Calculated properties

Calculations on an ordered monolayer of the carboxylic acid C11H5F17O2 (R-COOH → RCOO* + ½ H2, R = 1H,1H,2H,2H-perfluorodecyl) on bare Ru(0001) (2.27 molecules per nm², 1 per cell) with optB88-vdW on rev-vdW-DF2 geometries (remark: not checked against measurements) yield a monolayer formation energy per molecule from the uncoated substrate and the vapor (negative values favorable) of -2.29 eV.

Calculations on the reaction Hf-O + H2 → Hf-H + H-O of one molecule with one Hf-O bond in amorphous HfO2 network (for one 2.35 Å Hf–O bond chosen for its low-energy transition state, attacked Hf coordinated by 6 O, leaving O by 3 Hf, Hf–O–Hf angles 101° and 139° to that bond) with r2SCAN+rVV10 (remark: this method missed its lab check on reaction energies; a learned potential made the glass; other bonds change too; the search is unsure in glasses with a metal) yield an E(product) − E(empty glass) − E(free molecule) of 0.39 eV.

Calculations on the Al-vacancy pair (Al_Si–V_N) in sinoite (Si2N2O) (charge -1, spin 1/2, about C1 symmetry, nucleus: O with 2 Si at 1.62 to 1.65 Å, 3.69 Å from the atom with the most spin) with r2SCAN on HSE06 geometries (remark: in a test radical the isotropic part was over 25% off the all-electron value) yield an isotropic part of the ¹⁷O hyperfine tensor of -36.8 MHz and an anisotropic ¹⁷O hyperfine coupling constant b (A∥ = a + 2b) of -3.00 MHz.

Calculations on AlH2 on the Al-terminated (110) surface of Al3Ti with optB88-vdW//rev-vdW-DF2 (remark: the same calculation in rev-vdW-DF2 missed its lab check) yield a ΔE_f vs. Al(s) and H2(g) of -0.42 eV.

Calculations on the gas-phase dissociation GeH2(OMe) → GeH(OMe) + H with PBE0-D3(BJ)//ωB97X-D3(BJ) (remark: not checked against measurements) yield a D_0 of 1.77 eV.

With ωB97M-V//ωB97X-D3(BJ), we obtain for the gas-phase dissociation AgCl(CNMe)⁻ → Ag(CNMe)⁻ (as loosely held pieces) + Cl (CNMe: methyl isocyanide) (remark: not checked against measurements) a reaction energy for dissociation at 0 K of 3.90 eV.

Calculations on trimethylgallium (TMG) on pristine MgO(100) (adsorbed as the whole molecule, 0.71 per square nanometre) with RPBE-D3//r2SCAN+rVV10 (remark: not checked against measurements) yield an adsorption energy, defined as E(adsorbate/surface) − E(surface) − E(free adsorbate) of -1.38 eV.

With optB88-vdW//r2SCAN+rVV10, we obtain for the reaction N-H* + Hf(OiPr)4 → N-Hf(OiPr)3* + iPrOH (Hf(OiPr)4 = tetraisopropoxohafnium) on β-Si3N4(0001) with 6.0 OH and 6.0 NH per nm² (1.50 nm² cell) (remark: not checked against measurements; the slab has a lower form) a ΔE_r for forming the adsorbed products from the non-interacting reactants of -1.13 eV, an overall reaction energy, separated reactants to separated products of -0.54 eV, a net reaction energy with reactants and products at infinite separation and the surface annealed of -0.69 eV and a desorption energy of the gaseous by-product of 0.59 eV.

With scalar-relativistic r2SCAN, we obtain for a single gas-phase pair of neutral V and Ta atoms (Ta → V (at rest), vs. E_lab, classical scattering on the repulsive part of V(r), lowest state found) (remark: not checked against measurements) a nuclear stopping cross section per target atom at a projectile energy of 455 eV of 598 eV Å², a nuclear stopping cross section per target atom at a projectile energy of 1366 eV of 1190 eV Å², a nuclear stopping cross section per target atom at a projectile energy of 4552 eV of 2310 eV Å² and a nuclear stopping cross section per target atom at a projectile energy of 13656 eV of 3750 eV Å².

Calculations on the reaction SiHI2* → SiHI* + I* on Si-terminated hexagonal MoSi2(10-11) with optB88-vdW//rev-vdW-DF2 (remark: not checked against measurements; the surface itself rearranges; an adsorbate has partly split) yield a ΔE_r (each adsorbed species calculated separately) of -0.70 eV.

With HSE06, we obtain for interstitial H in amorphous In-Zn oxide (In:Zn = 1:3) (153-atom sample no. 1) (remark: a learned potential made the glass; the activation energy is too high, to judge by measurements) an activation energy for long-range migration out of the deepest trap site, charge +1 of 1.22 eV.

With r2SCAN with spin–orbit coupling + Boltzmann transport with a constant mean free path, we obtain for Ba3Ge5 (Cmcm) (r2SCAN cell and atomic positions, with c > a > b) (remark: the same calculation in r2SCAN missed its lab check; a component's sign depends on the scattering that is assumed) an ordinary R_H at 295 K (H ∥ a, low-field limit, negative if electron-like) of 4.62 ×10⁻¹⁰ m³/C, a normal Hall coefficient at 295 K (low field along b, negative for n-type conduction) of 5.29 ×10⁻¹⁰ m³/C, a normal Hall coefficient at 295 K in a weak magnetic field parallel to c (negative for n-type conduction) of -2.36 ×10⁻¹⁰ m³/C and a direction-averaged ordinary low-field Hall coefficient R_H at 295 K (negative for electrons) of 2.51 ×10⁻¹⁰ m³/C.